Calculated properties

At the r²SCAN+U level, NaUI4Cl2 (C2) shows a net moment of 0.00 μB per atom.
According to r2SCAN, HfTaMn4 (P-6m2) has a net moment of 0.00 μB per atom.
At the r²SCAN+U level, Ag3Co4O12Sr (No. 204) shows a net moment of 0.35 μB per atom.
At the r2SCAN level, Cu3MnPt12 (No. 123) shows a net moment of 0.30 μB per atom.
According to r2SCAN, LaZn4Zr (No. 191) has a net moment of 0.00 μB per atom.
According to r²SCAN+U, CCrNaO7P (No. 4) has a net moment of 0.18 μB per atom.
At the r2SCAN level, Ba4Cu2La2O9 (No. 118) shows a net moment of 0.00 μB per atom.
According to r²SCAN+U, Fr2O5Pu (No. 123) has a net moment of 0.00 μB per atom.
At the r2SCAN level, FeMn2Pt8 (No. 12) shows a net moment of 0.40 μB per atom.
At the r2SCAN level, InMgSc2 (No. 63) shows a net moment of 0.00 μB per atom.
At the r2SCAN level, CCrInMn (No. 164) shows a net moment of 0.00 μB per atom.
According to r2SCAN, Hf4CoAg (P4/mmm) has a net moment of 0.00 μB per atom.